cubic GaAl6BN8 (F-43m), at 6 GPa / r²SCAN (remark: without LO-TO splitting) / highest phonon wavenumber at q = 0 (without LO–TO splitting): 819 cm-1
Cu2InScO4 (P2/m) / GGA-PBEsol (remark: without LO-TO splitting) / highest phonon wavenumber at q = 0 (without LO–TO splitting): 671 cm-1